Y₄N₂Te₂Se [No. 12] by DFT-r2SCAN -> ⟨q_Bader⟩(Y) 1.94 e, ⟨q_Bader⟩(N) -1.82 e, ⟨q_Bader⟩(Te) -1.35 e, ⟨q_Bader⟩(Se) -1.41 e
Ba₂SrIn₂Bi₄ [No. 12] by r²SCAN+rVV10 -> compression modulus 30 GPa
Mg₂As₂O₅ [No. 2] by DFT-r2SCAN -> formation energy -2.09 eV/atom
LiCa₄Ag₃ [No. 25] by DFT-r2SCAN -> EFG tensor eigenvalue V_zz for Li 0.07 ×10²¹ V/m², η of the EFG at Li 0.95, modulus of the lithium nuclear quadrupole coupling e²Qq/h 0.067 MHz, Li NQR frequency ν_NQR (highest line) 0.038 MHz
LaCoAl [No. 12] by DFT-r2SCAN -> unscreened plasma frequency 2.74 eV, rms band velocity at the Fermi level 3.01 ×10⁵ m/s, ρλ 22.0 ×10⁻¹⁶ Ω m², min. plasma freq. 2.18 eV, max. plasma freq. 3.44 eV, best-axis ρλ 13.9 ×10⁻¹⁶ Ω m²
Y₂ZnAl₂ [No. 12] by DFT-r2SCAN (remark: metallic, and in good metals electrons carry most of the heat) -> B/G 1.39, longitudinal wave velocity 5.66 km/s, sound velocity v_T (shear mode) 3.43 km/s, Debye-averaged speed of sound 3.79 km/s, characteristic Debye temperature Θ 401 K, amorphous limit of the lattice thermal conductivity 0.88 W m-1 K-1
LiMgInMo₃O₁₂ [No. 2] by r²SCAN shifted to the HSE06 gap -> n(589 nm) at 44° from c 1.94, refractive index at 589 nm for light polarized at 29° to a 1.94, refractive index at 589 nm in a direction 29° from the b axis 1.97
Hf₃Cu₄Si₄ [No. 71] by DFT-r2SCAN -> Hf 5d contribution to N(E_F) in states per eV per Hf atom 0.60, Cu 3d contribution to N(E_F) in states per eV per Cu atom 0.084, Si 3p contribution to N(E_F) in states per eV per Si atom 0.12
Y₂ScPt₇P₃ [No. 119] by DFT-r2SCAN -> formation energy -1.23 eV/atom
Mn₂Ni₄Zn₃ [No. 164] by DFT-r2SCAN -> EFG tensor eigenvalue V_zz for Mn 1.52 ×10²¹ V/m², η of the EFG at Mn 0.00, modulus of the manganese nuclear quadrupole coupling e²Qq/h 12.2 MHz, Mn NQR frequency ν_NQR (highest line) 3.65 MHz
Rb₂Li₂PdO₄ [No. 12] by r²SCAN+SOC -> valence-band spin splitting Δ_v 0.00 meV, VB spin-splitting coefficient α 0.00 eV Å, conduction-band spin splitting 0.00 meV, SOC-induced spin-splitting parameter α (conduction band) 0.00 eV Å
TaNbW [No. 42] by DFT-r2SCAN -> C11 320 GPa, C12 165 GPa, C13 189 GPa, C22 294 GPa, C23 192 GPa, C33 303 GPa
K2SrSnSe4 [I-42m] by r²SCAN+rVV10 shifted to the HSE06 gap -> photon energy at which the direct absorption coefficient reaches 1 μm⁻¹ 2.89 eV, theoretical onset energy in excess of the band gap E_g 0.13 eV, photon energy at which the direct absorption coefficient reaches 10 μm⁻¹ 3.22 eV, optical absorption coefficient for vertical transitions at a wavelength of 589 nm 0.00 per μm, ideal solar cell efficiency η (thickness L = 0.5 μm, direct absorption) 5.6 %
La₄Te₃ [No. 12] by r²SCAN+rVV10 -> NN La–Te separation 3.21 angstrom
BaPd₂F₁₁ [No. 140] by DFT-r2SCAN -> compression modulus 40 GPa
Y₃PdSi₃ [No. 12] by DFT-r2SCAN -> Y 4d orbital occupancy per atom 2.1, centre of gravity of the occupied Y 4d states with respect to the Fermi energy -2.20 eV, Pd 4d orbital occupancy per atom 9.2, centre of gravity of the occupied Pd 4d states with respect to the Fermi energy -3.71 eV, Si 3p orbital occupancy per atom 3.0, centre of gravity of the occupied Si 3p states with respect to the Fermi energy -2.85 eV
CaPd5Si3 [Pnma] by DFT-HSE06 -> theoretical band gap 0.00 eV
Cu(IO₃)₂·2H₂O [No. 14] by DFT-HSE06 -> maximum absolute site-projected moment within Cu spheres 0.79 μB
KFe(SO₅)(SO₄) [No. 11] by r²SCAN+U shifted to the HSE06 gap -> photon energy at which the direct absorption coefficient reaches 1 μm⁻¹ 2.77 eV, theoretical onset energy in excess of the band gap E_g 0.00 eV, photon energy at which the direct absorption coefficient reaches 10 μm⁻¹ 2.79 eV, optical absorption coefficient for vertical transitions at a wavelength of 589 nm 0.00 per μm, ideal solar cell efficiency η (thickness L = 0.5 μm, direct absorption) 7.3 %
CaCu₄In [No. 216] by DFT-r2SCAN -> mean Bader basin volume V_Bader of Ca 12.2 Å³, mean Bader basin volume V_Bader of Cu 14.9 Å³, mean Bader basin volume V_Bader of In 21.1 Å³
K₂Na₂Eu₄Nb₂O₁₃ [No. 15] by DFT-r2SCAN -> spin splitting between the valence band edges 0.87 eV, spin splitting between the conduction band edges 3.34 eV
Sc₅Mg₂ [No. 139] by DFT-r2SCAN -> free-carrier plasma energy without interband screening 2.25 eV, lowest principal unscreened plasma frequency 0.80 eV, lowest plasmon energy 12.55 eV, quasi-static Q_LSPR (−ε_1/ε_2) at 633 nm 0.28, solar-weighted absorptance of an optically thick sample 40 %, luminous transmittance T_lum for a 10 nm thin film 29 %
Ca₂AlTaO₆ [No. 14] by DFT-r2SCAN -> cohesive energy per atom with spin-orbit coupling (SOC) 6.60 eV/atom
Y₃Mg₃PdCu₂ [No. 189] by DFT-r2SCAN -> Y 4d contribution to N(E_F) in states per eV per Y atom 1.66, Pd 4d contribution to N(E_F) in states per eV per Pd atom 0.18, Cu 3d contribution to N(E_F) in states per eV per Cu atom 0.10
Ca₂NiAg [No. 38] by DFT-r2SCAN -> free-carrier plasma energy without interband screening 3.97 eV, lowest principal unscreened plasma frequency 3.17 eV, lowest plasmon energy 5.15 eV, quasi-static Q_LSPR (−ε_1/ε_2) at 633 nm 0.47, solar-weighted absorptance of an optically thick sample 39 %, luminous transmittance T_lum for a 10 nm thin film 32 %
CsTl(BH₄)₂ [No. 166] by DFT-HSE06 -> theoretical smallest valence-to-conduction band separation at the same k-point 5.63 eV, bandgap calculated with spin–orbit coupling (SOC) 5.21 eV, theoretical smallest same-k valence-to-conduction gap with SOC 5.21 eV
Mg2Au6Zn [P42/mnm] by DFT-r2SCAN -> ⟨q_Bader⟩(Mg) 1.65 e, ⟨q_Bader⟩(Au) -0.64 e, ⟨q_Bader⟩(Zn) 0.56 e
Ba₄GeAs₄ [No. 218] by r²SCAN+rVV10 -> CBM effective mass 2.30 m₀
C₆H₁₁ClNO₂Rh [No. 2] by r²SCAN+rVV10 -> C 2p orbital occupancy per atom 2.8, mean energy of the filled carbon 2p states measured from the valence band edge -5.13 eV, O 2p orbital occupancy per atom 4.4, mean energy of the filled oxygen 2p states measured from the valence band edge -6.58 eV, Cl 3p orbital occupancy per atom 5.6, mean energy of the filled chlorine 3p states measured from the valence band edge -1.99 eV
vanadium oxydifluoride [No. 5] by r²SCAN+U -> CBM effective mass 1.90 m₀
CsCeCdSe₃ [No. 63] by r²SCAN+rVV10 shifted to the HSE06 gap -> refractive index n along [100] at λ = 589 nm 2.21, refractive index n along [010] at λ = 589 nm 2.11, refractive index n_c at 589 nm 2.21
LaInTe₂ [No. 166] by r²SCAN+rVV10 -> ⟨q_Bader⟩(La) 1.70 e, ⟨q_Bader⟩(In) 0.55 e, ⟨q_Bader⟩(Te) -1.13 e